First-principles data

Task: estimate the DFT (r2SCAN) result for CaLaNi2P2 (P-3m1).
Answer: stiffness coefficient c<sub>11</sub> 193 GPa, stiffness coefficient c<sub>12</sub> 80.1 GPa, stiffness coefficient c<sub>13</sub> 60.5 GPa, stiffness coefficient c<sub>33</sub> 137 GPa, stiffness coefficient c<sub>44</sub> 49.3 GPa and stiffness coefficient c<sub>14</sub> -8.9 GPa

Q: What does DFT (r2SCAN) give for ZnMgS<sub>2</sub> (Cm)?
A: The stiffness coefficient c<sub>44</sub> is 23.7 GPa, the stiffness coefficient c<sub>55</sub> is 28.3 GPa, the stiffness coefficient c<sub>66</sub> is 23.4 GPa, the stiffness coefficient c<sub>15</sub> is 6.3 GPa, the stiffness coefficient c<sub>25</sub> is -3.5 GPa and the stiffness coefficient c<sub>35</sub> is -2.1 GPa.

Task: estimate the DFT (r2SCAN) result for Bi<sub>2</sub>Ti<sub>6</sub>P (P-62m).
Answer: stiffness coefficient c<sub>11</sub> 182 GPa, stiffness coefficient c<sub>12</sub> 95.9 GPa, stiffness coefficient c<sub>13</sub> 86.1 GPa, stiffness coefficient c<sub>33</sub> 152 GPa and stiffness coefficient c<sub>44</sub> 66.5 GPa

Q: What does r2SCAN+U give for rhodonite (Mn<sub>4</sub>CaSi<sub>5</sub>O<sub>15</sub>)?
A: The stiffness coefficient c<sub>11</sub> is 201 GPa, the stiffness coefficient c<sub>12</sub> is 75.9 GPa, the stiffness coefficient c<sub>13</sub> is 62.8 GPa, the stiffness coefficient c<sub>22</sub> is 164 GPa, the stiffness coefficient c<sub>23</sub> is 70.5 GPa and the stiffness coefficient c<sub>33</sub> is 190 GPa.

Task: estimate the r2SCAN+U result for VNb<sub>6</sub>Tl<sub>2</sub>Cl<sub>18</sub> (R-3).
Answer: stiffness coefficient c<sub>11</sub> 53.7 GPa, stiffness coefficient c<sub>12</sub> 19.3 GPa, stiffness coefficient c<sub>13</sub> 20.1 GPa, stiffness coefficient c<sub>33</sub> 67.9 GPa, stiffness coefficient c<sub>44</sub> 21.9 GPa and stiffness coefficient c<sub>14</sub> -3.4 GPa

Task: estimate the DFT (r2SCAN) result for Ni2FeSe4 (C2/m).
Answer: stiffness coefficient c<sub>44</sub> 41.9 GPa, stiffness coefficient c<sub>55</sub> 34.9 GPa, stiffness coefficient c<sub>66</sub> 28.2 GPa, stiffness coefficient c<sub>15</sub> -11.0 GPa, stiffness coefficient c<sub>25</sub> 1.5 GPa and stiffness coefficient c<sub>35</sub> -5.8 GPa

Task: estimate the DFT (r2SCAN) result for BaPdSe<sub>2</sub>O<sub>6</sub> (C2/c).
Answer: stiffness coefficient c<sub>46</sub> 9.0 GPa

Q: What does DFT (r2SCAN) give for Cr<sub>2</sub>AlS<sub>4</sub> (Fd-3m)?
A: The stiffness coefficient c<sub>11</sub> is 120 GPa, the stiffness coefficient c<sub>12</sub> is 73.0 GPa and the stiffness coefficient c<sub>44</sub> is 51.1 GPa.

Q: What does DFT (r2SCAN) give for Pt<sub>4</sub>RhFe<sub>5</sub> (Pmmm)?
A: The stiffness coefficient c<sub>44</sub> is 127 GPa, the stiffness coefficient c<sub>55</sub> is 58.3 GPa and the stiffness coefficient c<sub>66</sub> is 126 GPa.

Task: estimate the DFT (r2SCAN) result for sodium calcium pyrophosphate (Na<sub>2</sub>CaP<sub>2</sub>O<sub>7</sub>) (P-1).
Answer: stiffness coefficient c<sub>44</sub> 19.8 GPa, stiffness coefficient c<sub>55</sub> 25.7 GPa, stiffness coefficient c<sub>66</sub> 37.3 GPa, stiffness coefficient c<sub>14</sub> -2.4 GPa, stiffness coefficient c<sub>15</sub> -1.8 GPa and stiffness coefficient c<sub>16</sub> -2.7 GPa

Q: What does r2SCAN+rVV10 give for AuKS (Cmcm)?
A: The stiffness coefficient c<sub>11</sub> is 54.3 GPa, the stiffness coefficient c<sub>12</sub> is 5.3 GPa, the stiffness coefficient c<sub>13</sub> is 6.1 GPa, the stiffness coefficient c<sub>22</sub> is 53.7 GPa, the stiffness coefficient c<sub>23</sub> is 24.8 GPa and the stiffness coefficient c<sub>33</sub> is 28.4 GPa.

Task: estimate the DFT (r2SCAN) result for WTa<sub>4</sub>Ti (C2/m).
Answer: stiffness coefficient c<sub>11</sub> 325 GPa, stiffness coefficient c<sub>12</sub> 135 GPa, stiffness coefficient c<sub>13</sub> 138 GPa, stiffness coefficient c<sub>22</sub> 299 GPa, stiffness coefficient c<sub>23</sub> 166 GPa and stiffness coefficient c<sub>33</sub> 280 GPa

Q: What does r2SCAN+U give for VZnMg<sub>14</sub>O<sub>16</sub> (Pmmm)?
A: The stiffness coefficient c<sub>44</sub> is 144 GPa, the stiffness coefficient c<sub>55</sub> is 144 GPa and the stiffness coefficient c<sub>66</sub> is 144 GPa.

Task: estimate the r2SCAN+U result for MgFeP2O7 (P-1).
Answer: stiffness coefficient c<sub>24</sub> -25.4 GPa, stiffness coefficient c<sub>25</sub> 6.7 GPa, stiffness coefficient c<sub>26</sub> -3.5 GPa, stiffness coefficient c<sub>34</sub> -37.0 GPa, stiffness coefficient c<sub>35</sub> 15.1 GPa and stiffness coefficient c<sub>36</sub> -12.2 GPa

Q: What does DFT (r2SCAN) give for ZnPt<sub>6</sub>Sc (P4/mmm)?
A: The stiffness coefficient c<sub>11</sub> is 314 GPa, the stiffness coefficient c<sub>12</sub> is 180 GPa, the stiffness coefficient c<sub>13</sub> is 185 GPa, the stiffness coefficient c<sub>33</sub> is 312 GPa, the stiffness coefficient c<sub>44</sub> is 114 GPa and the stiffness coefficient c<sub>66</sub> is 107 GPa.

Q: What does r2SCAN+rVV10 give for Bi<sub>3</sub>SbSe<sub>6</sub> (P2<sub>1</sub>/m)?
A: The stiffness coefficient c<sub>44</sub> is 2.6 GPa, the stiffness coefficient c<sub>55</sub> is 16.1 GPa, the stiffness coefficient c<sub>66</sub> is 21.8 GPa, the stiffness coefficient c<sub>15</sub> is 4.1 GPa, the stiffness coefficient c<sub>25</sub> is 4.8 GPa and the stiffness coefficient c<sub>35</sub> is -4.0 GPa.

Q: What does DFT (r2SCAN) give for VNbS<sub>2</sub> (Pnma)?
A: The stiffness coefficient c<sub>11</sub> is 176 GPa, the stiffness coefficient c<sub>12</sub> is 46.6 GPa, the stiffness coefficient c<sub>13</sub> is 43.9 GPa, the stiffness coefficient c<sub>22</sub> is 211 GPa, the stiffness coefficient c<sub>23</sub> is 34.5 GPa and the stiffness coefficient c<sub>33</sub> is 174 GPa.

Task: estimate the DFT (r2SCAN) result for Ti<sub>2</sub>ScSb (Cmcm).
Answer: stiffness coefficient c<sub>44</sub> 54.5 GPa, stiffness coefficient c<sub>55</sub> 91.5 GPa and stiffness coefficient c<sub>66</sub> 55.4 GPa

Q: What does DFT (r2SCAN) give for Pd<sub>3</sub>Sr<sub>2</sub>Si<sub>2</sub> (C2/m)?
A: The stiffness coefficient c<sub>11</sub> is 117 GPa, the stiffness coefficient c<sub>12</sub> is 44.9 GPa, the stiffness coefficient c<sub>13</sub> is 35.0 GPa, the stiffness coefficient c<sub>22</sub> is 128 GPa, the stiffness coefficient c<sub>23</sub> is 46.0 GPa and the stiffness coefficient c<sub>33</sub> is 135 GPa.

Q: What does DFT (r2SCAN) give for PtNi<sub>4</sub>W (F-43m)?
A: The stiffness coefficient c<sub>11</sub> is 434 GPa, the stiffness coefficient c<sub>12</sub> is 196 GPa and the stiffness coefficient c<sub>44</sub> is 141 GPa.

Task: estimate the r2SCAN+U result for MoNbSr<sub>2</sub>O<sub>6</sub> (P2<sub>1</sub>/c).
Answer: stiffness coefficient c<sub>11</sub> 264 GPa, stiffness coefficient c<sub>12</sub> 137 GPa, stiffness coefficient c<sub>13</sub> 112 GPa, stiffness coefficient c<sub>22</sub> 262 GPa, stiffness coefficient c<sub>23</sub> 95.2 GPa and stiffness coefficient c<sub>33</sub> 308 GPa

Task: estimate the DFT (r2SCAN) result for YMg2In3 (Cmmm).
Answer: stiffness coefficient c<sub>11</sub> 93.7 GPa, stiffness coefficient c<sub>12</sub> 30.4 GPa, stiffness coefficient c<sub>13</sub> 39.8 GPa, stiffness coefficient c<sub>22</sub> 90.5 GPa, stiffness coefficient c<sub>23</sub> 37.8 GPa and stiffness coefficient c<sub>33</sub> 98.7 GPa

Task: estimate the DFT (r2SCAN) result for MgBa<sub>3</sub>Ge<sub>2</sub> (Ibam).
Answer: stiffness coefficient c<sub>44</sub> 13.5 GPa, stiffness coefficient c<sub>55</sub> 19.9 GPa and stiffness coefficient c<sub>66</sub> 20.4 GPa

Q: What does r2SCAN+U give for FeMg<sub>3</sub>Ca<sub>4</sub>Si<sub>8</sub>O<sub>24</sub> (P1)?
A: The stiffness coefficient c<sub>44</sub> is 58.0 GPa, the stiffness coefficient c<sub>55</sub> is 70.5 GPa, the stiffness coefficient c<sub>66</sub> is 72.2 GPa, the stiffness coefficient c<sub>14</sub> is -6.9 GPa, the stiffness coefficient c<sub>15</sub> is -32.1 GPa and the stiffness coefficient c<sub>16</sub> is 31.0 GPa.